Computed values

Zr4Ag3 (I4/mmm) / DFT (r2SCAN) / Zr 4d PDOS at EF (states/eV/Zr atom): 0.57 / Ag 4d PDOS at EF (states/eV/Ag atom): 0.038
Y3MgZn2 (P4/mmm) / DFT (r2SCAN) / optical absorption per unit volume of a small spherical particle in water between 400 and 700 nm: 19 μm²/μm³ / optical absorption per unit volume of a small spherical particle in water between 700 and 1350 nm: 5.9 μm²/μm³
Y4AgC2 (Cmcm) / DFT (r2SCAN) / volume: 21.2 Å^3/atom
Pb2MgTeO8 (Cmmm) / hybrid DFT (HSE06) / calculated Eg^dir: 1.47 eV / bandgap calculated with spin–orbit coupling (SOC): 1.50 eV / calculated Eg^dir (with SOC): 1.50 eV
La3Bi2Sb (Immm) / r2SCAN+rVV10 / lanthanum 5d occupation number per atom: 1.9 / lanthanum 4f occupation number per atom: 0.2 / centroid of the occupied La 4f PDOS (EF = 0): -1.15 eV / bismuth 6s occupation number per atom: 1.6 / centroid of the occupied Bi 6s PDOS (EF = 0): -10.17 eV / bismuth 6p occupation number per atom: 3.7
RbUTiO5 (C2/c) / hybrid DFT (HSE06) / calculated band gap: 3.82 eV
NaBaRh4P4 (Cmmm) / DFT (r2SCAN) / bare plasma frequency ωpl: 3.33 eV / square root of the mean-square Fermi velocity: 5.00 ×10⁵ m/s / ρ·λ: 23.5 ×10⁻¹⁶ Ω m² / minimum plasma frequency: 2.89 eV / max. plasma freq.: 3.69 eV / ρλ product along the best axis: 19.1 ×10⁻¹⁶ Ω m²
RbMoBr6 (C2/c) / r2SCAN+U+rVV10 / enthalpy of formation: -0.87 eV/atom
Y3RhIr2 (P4/mmm) / DFT (r2SCAN) / reflectance at 450 nm: 30 % / reflectance at 550 nm: 53 % / reflectance at 633 nm: 64 % / reflectance at 650 nm: 66 %
UGeO4 (I41/a) / r2SCAN+U / highest spin moment in any atom-centred sphere: 1.71 μ_B
Ga4HCl6 (Pmn21) / r2SCAN + SOC / VB spin splitting: 0.00 meV / conduction-band spin splitting: 26 meV
C13H9CoNO5 (C2/c) / r2SCAN+rVV10 / stiffness matrix element C11: 80.0 GPa / stiffness matrix element C12: 35.6 GPa / stiffness matrix element C13: 33.5 GPa / stiffness matrix element C22: 42.4 GPa / stiffness matrix element C23: 14.5 GPa / stiffness matrix element C33: 47.6 GPa